Formula	System	Method	Magnetization M [Bohr magnetons per atom]
alpha′-CoFe	(110) facet, 7.9 Å slab	PBE	2.25
L12 Fe3Pd	-	r²SCAN	2.30